Calculations on Al-site Ag (AgAl) in Ga3AlP4 in No. 215 (ordered alloy, at the chemical-potential limit that minimizes the defect formation energy, μ_Ag = 0 eV and μ_Al = -1.42 eV referenced to the elements) with r2SCAN with HSE06 band edges (remark: not checked against measurements) yield a defect formation energy ΔH_D,q (q = 0, E_F = E_V) of 2.29 eV, a defect formation energy ΔH_D,q (q = -1, E_F = E_V) of 2.85 eV, a defect formation energy ΔH_D,q (q = -2, E_F = E_V) of 3.90 eV and a formation energy with the Fermi level at midgap of 1.61 eV. With r2SCAN+rVV10, we obtain for the band of the O-H stretch of OH bonded to Si (one mode per cell) at the reacting site after the step O-H* + O-MoO2Cl* → (O)2MoO2* + HCl (earlier: MoO2Cl2 binds at O-H and loses Cl as HCl) on Si(100)-(2×1) with coadsorbed OH and H (one pair per dimer, all OH along one edge of the dimer row) (simulation cell of 1.2 nm²) (remark: the product may have lower forms) a mean bond length ⟨r⟩ of the stretching bonds of 0.962 angstrom and a longitudinal Cartesian force constant between the bonded atoms of 49.5 eV/Å². With DFT-LDA, we obtain for a bilayer of BiTeBr (Te-Bi-Br from the bottom) on BiTeBr (Br-Bi-Te from the bottom) sliding from AcB CaB to AcB AbC stacking (stacking sequence read from the bottom up, capital letters denote anions) (remark: not checked against measurements) a fixed lattice constant (a = a_monolayer) of 4.211 angstrom, a change in the vacuum-to-vacuum electric potential difference, top minus bottom of 112.3 mV, a switchable 2D polarization (half the absolute change in out-of-plane dipole moment per unit area) of 0.497 pC/m, a sliding barrier ΔE of 31.73 meV per unit cell, an energy barrier per unit area for interlayer sliding of 2.067 meV/Å^2 and a max. interlayer shear stress of 442 MPa. Calculations on interstitial H in amorphous In-Mg-O with an In/Mg atomic ratio of 5/1 with HISS (remark: a learned potential made the glass; not checked against measurements) yield an intersite standard deviation of the (+1/-1) level position (hydride centres only in the -1 state) of 0.22 eV. With r2SCAN+rVV10, we obtain for the ligand transfer F* + B(CH3)3 → CH3* + BF(CH3)2, which hands CH3 to a top Al atom (originally bonded to 3 O and 3 F) on surface-fluorinated α-Al2O3(0001), 15.3 F nm⁻² (cell area 1.37 nm²) (remark: a surface atom is also pulled from its site; the product has a lower form) a ZPE correction to the reaction energy (separated reactants → separated products) of -0.03 eV. Calculations on a Cl–vacancy defect pair (ClSe–VZn) in ZnSe (lowest formation energy configuration for each q) with r2SCAN meta-GGA (remark: not checked against measurements) yield a lowest principal elastic dipole moment at charge -1 and E_F = E_v (positive sign: defect expands the lattice) of -5.0 eV, an intermediate principal double-force moment of the defect (elastic dipole, positive = expansive), charge -1, Fermi level at the top of the valence band of -5.0 eV and an elastic dipole tensor, max. principal value (q = -1, E_F at VBM, > 0 for expansion) of -4.1 eV. Calculations on Si–O bond cleavage in Si(OH)3-OAs(OH)2 (a cluster model of As-doped oxide) by H2PO4⁻ in aqueous solution (3 additional explicit water molecules, 1 M etchant, associative mechanism) with LC-ωPBE-D3(BJ)/SMD//B3LYP-D4 (remark: this method missed its lab check) yield a Gibbs free energy of the reactant complex relative to the separated reactants at 25 °C of -0.3 kJ mol⁻¹, a free energy of the Si–O bond-forming transition state TS1 relative to the isolated reactants at 25 °C of 42.8 kJ mol⁻¹, a Gibbs free energy of the intermediate (adduct) relative to the separated reactants at 25 °C of 29.7 kJ mol⁻¹, a free energy of the second transition state (Si–O bond breaking and hydrogen transfer) with respect to the isolated reactants at 25 °C of 51.7 kJ mol⁻¹ and a ΔG_PC relative to isolated reactants (T = 25 °C) of -2.1 kJ mol⁻¹. Calculations on the homogeneous gas-phase protolytic reaction between W(CH3O)2Cl3 and CH3OH producing W(CH3O)3Cl2 and HCl with PW6B95-D3(BJ) on a saddle from the learned potential OrbMol-v2 (remark: not checked against measurements; DFT didn't confirm this saddle; strong spin-orbit coupling is left out) yield a saddle-point electronic energy relative to the reactant asymptote on the doublet potential energy surface of -7.8 kJ mol⁻¹. With rev-vdW-DF2, we obtain for H-for-Ti substitution at one site 2.2 Å below the TiN(100) surface (H displaced to one side of the vacant site, energy includes forming the vacancy) (remark: this method missed its lab check on pure metals; reference state: run without spin, though it may be magnetic) an E_seg (vs. equivalent site 4.2 Å deep, negative when this site is preferred) of -0.53 eV. With PBEsol ΔSCF on HSE06 geometries, we obtain for an O atom (bonded to 2 Al at 1.78 to 1.83 Å and 1 Ga at 2.17 Å; 2.5 Å from the defect's centre; 0.9 Å into the amorphous Al2O3 from the interface) at an O vacancy (charge 0; 1.0 Å into the amorphous Al2O3 from the interface) in a stack of β-phase Ga2O3(-201) with an amorphous Al2O3 overlayer (remark: atoms' shifts narrowly missed their lab check; one small model of the interface; the glass has partly ordered) an O 1s CLS vs. the same atom with the defect absent of -0.14 eV, an initial-state O 1s binding energy shift relative to the same atom in the defect-free structure of 0.04 eV and a final-state term of ΔE_B(O 1s) relative to the same atom in the defect-free model of -0.18 eV. Calculations on the band of the O-H stretch of hydrogen-bonded OH bonded to Si (one mode per cell) at the reacting site after the step O-H* + MoOCl4 → O-MoOCl3* + HCl on SiO2(101) (α-cristobalite, 4.9 single silanols/nm²) (simulation cell of 1.6 nm²) with r2SCAN+rVV10 (remark: the product may have lower forms) yield a mean bond length ⟨r⟩ of the stretching bonds of 0.967 angstrom, a longitudinal Cartesian force constant between the bonded atoms of 46.2 eV/Å² and a hydrogen-bonding distance r(H···Cl) of 2.28 angstrom. Calculations on the reaction Zr(CH3O)(MeCp)2(CH3)(g) + 11/4 [Al(CH3)2Cl]2(g) → ZrAl3(s) + 2/3 Al(CH3)3(g) + 11/6 AlCl3(g) + 11/3 cyclo[C(CH2)CHCHCHCH](g) + CO(g) + 25/2 H2(g) with RPBE//rev-vdW-DF2 (remark: this method missed its lab check, putting depositions too far uphill) yield an electronic contribution to the reaction energy of 15.47 eV, a ΔG_rxn (200 °C, each gas at 1 bar) of 3.91 eV, a ΔG_rxn (300 °C, each gas at 1 bar) of 2.02 eV and a ΔG_rxn (400 °C, each gas at 1 bar) of 0.12 eV.